Calculated properties

With RPBE ΔSCF on r2SCAN+rVV10 geometries, we obtain for a surface Ni atom (bonded to 4 Si, and to Se of the adsorbate; 0.1 Å above the adsorbate-free surface's top heavy atom) beside reacted H2Se (split into Se (on Ni and Si) and 2 × H (on Si)) on clean NiSi(010) (Pnma setting, b the shortest axis) (coverage 0.89 per nm²) (remark: its lab check passed, but had no case like this; the thin slab distorts; the surface is metastable, as it has a lower form; other products may be lower) a Ni 2p3/2 core-level shift with respect to the substrate line of -0.71 eV.